Zr3Ir2In3 [P-62m] by HISS -> density of states within about 0.2 eV of the Fermi level 0.252 states/eV per atom
MoB2 [Pmmn] by WC -> density of states within about 0.2 eV of the Fermi level 0.199 states/eV per atom
IrGa [Pnma] by MS-B86bl -> density of states within about 0.2 eV of the Fermi level 0.492 states/eV per atom
YCo3B2 [P6/mmm], at 20 GPa by LAK -> density of states within about 0.2 eV of the Fermi level 0.468 states/eV per atom
ScNiCoIn [F-43m] by DFT-r2SCAN -> density of states within about 0.2 eV of the Fermi level 0.343 states/eV per atom, mean Fermi velocity 5.405 10⁵ m/s, spin polarisation near the Fermi level 42.13 %, largest spin moment on one atom 1.398 μB
YAuNiGe2 [I-4m2] by r²SCAN+rVV10 -> density of states within about 0.2 eV of the Fermi level 0.394 states/eV per atom
Bi3Sb2S [P-3m1] by DFT-r2SCAN -> density of states within about 0.2 eV of the Fermi level 0.582 states/eV per atom
Hf4NiAl [I422] by DFT (LDA) -> density of states within about 0.2 eV of the Fermi level 1.095 states/eV per atom
Ta2Se [P4/nmm], -2.4% uniaxial strain along [110] by DFT (LDA) -> density of states within about 0.2 eV of the Fermi level 0.684 states/eV per atom
InAu2Sb [Pm], +0.75% uniaxial strain along [010] by DFT-r2SCAN -> density of states within about 0.2 eV of the Fermi level 0.385 states/eV per atom, mean Fermi velocity 9.423 10⁵ m/s, energy relative to the unstrained cell 0.224 meV/atom, uniaxial stress, positive in tension 0.305 GPa
Ru3CuSi2 [P4/mmm] by DFT-PBEsol -> density of states within about 0.2 eV of the Fermi level 0.776 states/eV per atom, shear modulus (Hill average) 112.2 GPa, Young's modulus (Hill average) 292.9 GPa, elastic constant C11 415.3 GPa, elastic constant C12 187.5 GPa, elastic constant C13 177.1 GPa
Sr2AlO4 [I4/mmm] by LAK (remark: doubtful: the average over energy may be far from the value at the Fermi level itself, and can even change the other way) -> density of states within about 0.2 eV of the Fermi level 1.013 states/eV per atom